monoclinic MgZn3Cd2S2Se4 [Cm] by DFT (PBEsol) -> direction-averaged hole mass mh (harmonic mean) 0.307 m_e, mixing enthalpy with respect to Cm MgZn5S2Se4 and Cm MgCd5S2Se4 9.251 meV atom⁻¹
SnGe2SiSe7S [P1] by LAK (remark: doubtful) -> direction-averaged hole mass mh (harmonic mean) 0.628 m_e